DFT results

polar orthorhombic (Pca21) Hf0.5Zr0.5O2 with N on 6.25% of the anion sites and compensating vacancies on 3.12% of the O sites (stress-free, one quasi-random Hf16Zr16O58N4 cell, uniform polarization reversal with the polar and spacer layers swapping roles) was studied in GGA-PBEsol (remark: not checked against measurements), where its transition-state energy for polarization switching, relative to the initial polar state equals 46.4 meV per formula unit, its ΔE(reversed − initial), same dopant site occupancy equals 39.8 meV per formula unit and its half the switched polarization along c equals 46.5 μC/cm². polar orthorhombic (Pca21) HfO2 with Ca on 3.12% of the cation sites and compensating vacancies on 1.56% of the O sites ((111) film at +2% biaxial strain, one quasi-random Hf31CaO63 cell, uniform polarization reversal with oxygen crossing the cation planes, through Pbcm) was studied in LDA (remark: not checked against measurements), where its transition-state energy for polarization switching, relative to the initial polar state equals 168.6 meV per formula unit, its ΔE(reversed − initial), same dopant site occupancy equals -1.0 meV per formula unit and its half the switched polarization along c equals 68.9 μC/cm². Within r²SCAN, La,Sc-codoped polar orthorhombic (Pca2_1) HfO2 with La on 6.25% and Sc on 6.25% of the cation sites and compensating vacancies on 3.12% of the O sites (zero external stress, single Hf28La2Sc2O62 SQS cell, concerted ferroelectric switching via tetragonal geometry) (remark: not checked against measurements; the tetragonal structure is no minimum here, so the path may pass by others) is found to have a transition-state energy for polarization switching, relative to the initial polar state of 74.5 meV per formula unit, a ΔE(reversed − initial), same dopant site occupancy of 42.3 meV per formula unit and a half the switched polarization along c of 43.4 μC/cm². Hf0.5Zr0.5O2:Ca (Pca2₁, 3.12% cation-site substitution, 1.56% of O sites vacant for charge balance) (Zr16Hf15CaO63 SQS (one configuration), (111) film strained biaxially by 0%, collective polarization reversal with role reversal of polar and spacer layers) was studied in GGA-PBEsol (remark: not checked against measurements), where its transition-state energy for polarization switching, relative to the initial polar state equals 53.1 meV per formula unit, its ΔE(reversed − initial), same dopant site occupancy equals 17.7 meV per formula unit and its half the switched polarization along c equals 50.0 μC/cm².